Calculated properties

Ba4Cu (space group Pm-3m)
functional: DFT-PBEsol
enthalpy of formation: 0.05 eV/atom

Ba2AgAu4Sb3 (space group P-4m2)
functional: mBEEF
electronic density of states near the Fermi level (within about 0.2 eV): 0.276 states/eV per atom

OsPPd (space group F-43m)
functional: hybrid DFT (HSE06)
c44: 71.84 GPa
Hill-averaged Poisson ratio: 0.317
polycrystalline longitudinal sound velocity: 5.679 km s⁻¹
aggregate shear-wave velocity VS: 2.940 km s⁻¹
Debye temperature (elastic): 404.4 K

GaBNAs (space group P-6m2), -1% biaxial strain in the (0001) plane
functional: HSE06+D3
theoretical direct band gap: 0.670 eV
strain energy Es: 5.892 meV atom⁻¹
mean in-plane stress σ∥ (positive = tensile): -5.659 GPa

PbSSeSn (space group R-3m), -3% biaxial strain in the (0001) plane
functional: DFT-PBEsol
lowest zone-center optical phonon frequency (negative if imaginary): 41.79 cm⁻¹

BrF2Rb (space group P6_3/mmc), +2% biaxial strain in the (0001) plane, other dimensions held
functional: DFT-PBEsol
strain energy Es: 1.760 meV atom⁻¹
mean in-plane stress σ∥ (positive = tensile): 0.578 GPa

Al2RuW (space group I4/mmm)
functional: DFT (r2SCAN)
volume per atom: 14.6 Å^3/atom

BrH2La (space group R-3m), at 3 GPa
functional: DFT (LDA)
volume per atom: 16.4 Å^3/atom